First-principles data

With GGA-PBEsol, we obtain for BaO8P2Ti [No. 164] a C33 of 84.17 GPa, a C44 of 40.90 GPa, a ν_H of 0.274, a speed of sound (longitudinal, polycrystalline) of 5.979 km s⁻¹, a v_t (polycrystal) of 3.338 km s⁻¹ and a Debye temperature derived from elastic moduli of 459.4 K.